HSE predicts that a B atom occupying a Ga lattice site complexed with a Ga-on-As antisite in zinc-blende gallium(III) arsenide (F$\bar{4}$3m) (charge +1, spin 1/2, about Cs symmetry, nucleus: As with 1 B at 2.14 Å and 3 Ga at 2.47 to 2.49 Å, 3.47 Å from the atom with the most spin, mean of 2 alike) (remark: probably depends on the cell's size; the isotropic part lacks core polarization; in a test radical the isotropic part was over 25% off the all-electron value) has an isotropic hyperfine coupling to arsenic-75 of 17.9 MHz and a ⁷⁵As dipolar hyperfine coupling A$_{dip}$ (A∥ = A$_{iso}$ + 2A_dip) of 4.11 MHz.